Calculated properties

GFN1-xTB (tight binding) run on C6 Ge1 Si3 (space group Cm), under 5 GPa (remark: doubtful: it relaxed to a cell whose proportions differ from the given one's by over 8%) finished: electronic density of states near the Fermi level (within about 0.2 eV) = 0.370 states/eV per atom